At the PBE0-D3(BJ)//ωB97X-D3(BJ) level, dissociative electron ionisation of an isolated TeHCl molecule giving neutral TeCl, H⁺ and 2 outgoing electrons (remark: not checked against measurements) shows a thermochemical threshold E$_{th}$(0 K) of 16.14 eV.

According to ωB97M-V//ωB97X-D3(BJ), the O-loss channel forming ZrBr2⁻ in DEA to gaseous ZrOBr2 (remark: not checked against measurements; a ground state's spin is unsure) has a thermochemical threshold E$_{th}$(0 K) of 5.92 eV.

According to PBE0-D3(BJ)//ωB97X-D3(BJ), the gas-phase dissociative electron attachment e⁻ + SnMe2Et → SnMeEt⁻ + CH3 (remark: not checked against measurements) has a thermochemical threshold E$_{th}$(0 K) of 0.88 eV.

According to B2GP-PLYP-D3(BJ)//ωB97X-D3(BJ), the gas-phase dissociative ionization e⁻ + SiH(NsBu2) → SiH⁺ + NsBu2 + 2 e⁻ (remark: not checked against measurements) has a thermochemical threshold E$_{th}$(0 K) of 11.85 eV.

At the r2SCAN-D4//ωB97X-D3(BJ) level, the gas-phase dissociative electron attachment e⁻ + Ir(Me-amd) → Ir + Me-amd⁻ (Me-amd: N,N'-dimethylacetamidinato) (remark: not checked against measurements; includes a large, rough spin-orbit shift) shows a thermochemical threshold E$_{th}$(0 K) of 1.45 eV.

At the r2SCAN-D4//ωB97X-D3(BJ) level, the gas-phase dissociative ionization e⁻ + NiCl2(NMe3) → NiCl(NMe3)⁺ + Cl + 2 e⁻ (remark: not checked against measurements) shows a thermochemical threshold E$_{th}$(0 K) of 10.83 eV.

At the ωB97M-V//ωB97X-D3(BJ) level, the gas-phase dissociative electron attachment e⁻ + WCp(NO) → W(NO)⁻ + Cp (remark: not checked against measurements; a ground state's spin is unsure; spin-contaminated) shows a thermochemical threshold E$_{th}$(0 K) of 2.56 eV.

At the r2SCAN-D4//ωB97X-D3(BJ) level, electron-impact ion-pair formation from gas-phase Co(CO)$_{2}$(NO)(N$_{2}$) yielding Co(CO)$_{2}$(N$_{2}$)⁺ and NO⁻ (remark: not checked against measurements) shows a thermochemical threshold E$_{th}$(0 K) of 9.62 eV.

At the CCSD(T)//ωB97X-D3(BJ) level, the gas-phase DI channel e⁻ + PI$_{2}$ → 2e⁻ + PI⁺ + I (remark: not checked against measurements) shows a thermochemical threshold E$_{th}$(0 K) of 10.49 eV.

At the PBE0-D3(BJ)//ωB97X-D3(BJ) level, the gas-phase dissociative ionization e⁻ + Zr(CH2tBu)Cl3 → ZrCl3 + CH2tBu⁺ (rearranged) + 2 e⁻ (remark: not checked against measurements) shows a thermochemical threshold E$_{th}$(0 K) of 9.26 eV.

According to CCSD(T)//ωB97X-D3(BJ), the reaction IrH$_{2}$F(g) + e⁻ → IrHF⁺(g) + H⁻(g) + e⁻ (remark: not checked against measurements) has a thermochemical threshold E$_{th}$(0 K) of 11.88 eV.

At the ωB97M-V//ωB97X-D3(BJ) level, the gas-phase dissociative ionization e⁻ + HfCpH2 → HfH2⁺ + Cp + 2 e⁻ (remark: not checked against measurements) shows a thermochemical threshold E$_{th}$(0 K) of 11.83 eV.

At the r2SCAN-D4//ωB97X-D3(BJ) level, the gas-phase dissociative ionization e⁻ + NiCl2(NHMe2) → NiCl2⁺ + HNMe2 + 2 e⁻ (remark: not checked against measurements; a ground state's spin is unsure) shows a thermochemical threshold E$_{th}$(0 K) of 12.77 eV.

At the B2GP-PLYP-D3(BJ)//ωB97X-D3(BJ) level, the Cl-loss channel forming AlCl(NC4H8)⁻ in DEA to gaseous AlCl2(NC4H8) (ligand: pyrrolidino) (remark: not checked against measurements) shows a thermochemical threshold E$_{th}$(0 K) of 3.38 eV.

According to CCSD(T)//ωB97X-D3(BJ), the gas-phase dissociative electron attachment e⁻ + GeMe3(SiH3) → GeMe2(SiH3) + CH3⁻ (remark: not checked against measurements) has a thermochemical threshold E$_{th}$(0 K) of 3.27 eV.

At the B2GP-PLYP-D3(BJ)//ωB97X-D3(BJ) level, the electron-induced heterolytic dissociation Ni(CO)$_{3}$(OH$_{2}$) → Ni(CO)$_{3}$⁻ + H$_{2}$O⁺ in the gas phase (remark: not checked against measurements; spin-contaminated) shows a thermochemical threshold E$_{th}$(0 K) of 12.02 eV.

At the CCSD(T)//ωB97X-D3(BJ) level, the gas-phase dissociative electron attachment e⁻ + Al(OiPr) → Al⁻ + OiPr (remark: not checked against measurements) shows a thermochemical threshold E$_{th}$(0 K) of 4.73 eV.

At the PBE0-D3(BJ)//ωB97X-D3(BJ) level, dissociative electron ionisation of an isolated AlHFCl molecule giving neutral AlHF, Cl⁺ and 2 outgoing electrons (remark: not checked against measurements) shows a thermochemical threshold E$_{th}$(0 K) of 17.93 eV.

According to PBE0-D3(BJ)//ωB97X-D3(BJ), the gas-phase dissociative electron attachment e⁻ + NiCp → Ni + Cp⁻ (remark: not checked against measurements) has a thermochemical threshold E$_{th}$(0 K) of 0.96 eV.

At the CCSD(T)//ωB97X-D3(BJ) level, dissociative electron capture by gaseous SOF to give SO⁻ and atomic fluorine (remark: not checked against measurements) shows a thermochemical threshold E$_{th}$(0 K) of 2.52 eV.

At the PBE0-D3(BJ)//ωB97X-D3(BJ) level, the gas-phase ion-pair formation e⁻ + CHF2O → COF2⁺ + H⁻ + e⁻ (parent molecule: difluoromethoxy radical) (remark: not checked against measurements) shows a thermochemical threshold E$_{th}$(0 K) of 12.38 eV.

According to ωB97M-V//ωB97X-D3(BJ), the reaction Ti(GeH$_{3}$)Cl$_{3}$(g) + e⁻ → TiCl$_{3}$(g) + GeH$_{3}$⁺(g) + 2e⁻ (remark: not checked against measurements) has a thermochemical threshold E$_{th}$(0 K) of 9.36 eV.

At the PBE0-D3(BJ)//ωB97X-D3(BJ) level, the gas-phase ion-pair formation e⁻ + Mo(NtBu)F2 → Mo(NtBu)F⁺ + F⁻ + e⁻ (remark: not checked against measurements) shows a thermochemical threshold E$_{th}$(0 K) of 9.47 eV.

At the CCSD(T)//ωB97X-D3(BJ) level, electron ionization of gaseous BaCl with loss of a neutral chlorine atom to leave Ba⁺ + 2e⁻ (remark: not checked against measurements) shows a thermochemical threshold E$_{th}$(0 K) of 9.72 eV.

According to ωB97M-V//ωB97X-D3(BJ), the gas-phase dissociative electron attachment e⁻ + HfCl3(OiPr) → HfCl2(OiPr)⁻ + Cl (remark: not checked against measurements) has a thermochemical threshold E$_{th}$(0 K) of 4.38 eV.

At the r2SCAN-D4//ωB97X-D3(BJ) level, the gas-phase dissociative ionization e⁻ + Zn(nPr) → Zn⁺ + nPr + 2 e⁻ (remark: not checked against measurements) shows a thermochemical threshold E$_{th}$(0 K) of 9.95 eV.

According to ωB97M-V//ωB97X-D3(BJ), the gas-phase ion-pair formation e⁻ + InMe(NHtBu) → InMe⁻ + NHtBu⁺ (rearranged) + e⁻ (remark: not checked against measurements) has a thermochemical threshold E$_{th}$(0 K) of 6.18 eV.

According to r2SCAN-D4//ωB97X-D3(BJ), the gas-phase dissociative electron attachment e⁻ + Sb(vinyl) → Sb + C2H3⁻ (remark: not checked against measurements) has a thermochemical threshold E$_{th}$(0 K) of 1.95 eV.

At the ωB97M-V//ωB97X-D3(BJ) level, the gas-phase dissociative electron attachment e⁻ + PCl2(NEt2) → PCl(NEt2)⁻ + Cl (remark: not checked against measurements) shows a thermochemical threshold E$_{th}$(0 K) of 2.30 eV.

According to PBE0-D3(BJ)//ωB97X-D3(BJ), the gas-phase ion-pair formation e⁻ + GaH(NMe2)2 → GaH(NMe2)⁺ + NMe2⁻ + e⁻ (remark: not checked against measurements) has a thermochemical threshold E$_{th}$(0 K) of 9.23 eV.

At the ωB97M-V//ωB97X-D3(BJ) level, the dissociation of an isolated NbBr$_{5}$ molecule into NbBr$_{4}$ and Br⁻ upon capture of a free electron (remark: not checked against measurements) shows a thermochemical threshold E$_{th}$(0 K) of -1.35 eV.

At the r2SCAN-D4//ωB97X-D3(BJ) level, the gas-phase dissociative electron attachment e⁻ + OsO3 → OsO2⁻ + O (remark: not checked against measurements) shows a thermochemical threshold E$_{th}$(0 K) of 3.70 eV.